Simulation summary

A carbon substitutional on nitrogen in MgBe₂N₂ (space group #62) was studied in r2SCAN+rVV10, against HSE06's band edges, where its donor ionization energy ΔED from the conduction band edge equals 4.66 eV, its EA − EV equals 1.37 eV and its deepest defect energy level (above the VBM or below the CBM, whichever is closer) equals 1.37 eV.